Crystal & Space group & Method & net magnetic moment μ [μ_B/atom] \\
\hline
tetragonal ZnAl2Te4 & I-4, tetragonal & HSE06+D3 & 0.00 \\